Computed values

| formula | symmetry | system | theory | deepest defect level measured from the nearest band edge [eV] |
|---|---|---|---|---|
| W₂NCl₉ | P2₁/c | Ca in an interstitial position (Caᵢ) | r²SCAN+rVV10, against HSE06's band edges | 1.20 |
| wolframite-type GaTaO4 | P2/c | interstitial Al | r²SCAN, against HSE06's band edges | 0.93 |